Simulation summary

Formula  System  Theory  Remark  Infrared intensity (per cell, field normal to the surface) [km/mol]
SiO₂(101) (α-cristobalite, 4.9 single silanols/nm²)  band of the bend of CH bonded to two C and Ir (mixed with the rock of CH2 bonded to two C; the 7th highest in wavenumber of 8 such; one mode per cell) at the reacting site after the step O-H* + Ir(EtCp)(cod) → O-Ir(cod)* + EtCpH (cod = 1,5-cyclooctadiene), 1.6 nm² cell  rev-vdW-DF2  not checked against measurements; the product may have lower forms  2.2